Computed values

* ZnAl5 [P4/mmm]: r²SCAN average net Bader charge per Zn atom -0.52 e, average net Bader charge per Al atom 0.10 e
* Nb6CoGa2 [P-62m]: r²SCAN average net Bader charge per Nb atom 0.63 e, average net Bader charge per Co atom -1.50 e, average net Bader charge per Ga atom -1.14 e